Computed values

* orthorhombic ErYC4 (space group Cmmm), on the lattice of LaYC4: r2SCAN (remark: doubtful: the cell isn't fully relaxed) N(E) within ~0.2 eV of EF 0.646 states/eV per atom, spin polarisation near the Fermi level -59.54 %, largest on-site spin moment 2.663 Bohr magnetons
* Nb2WMo (space group Cmm2): SCAN N(E) within ~0.2 eV of EF 0.631 states/eV per atom, mean carrier speed at the Fermi energy 6.336 10⁵ m/s
* tetragonal Sn2Pt2Ba (space group I4/mmm): vdW-DF-cx N(E) within ~0.2 eV of EF 0.570 states/eV per atom
* rhombohedral Ta2CSn (space group R-3m): HSE06 N(E) within ~0.2 eV of EF 0.450 states/eV per atom, mean carrier speed at the Fermi energy 6.551 10⁵ m/s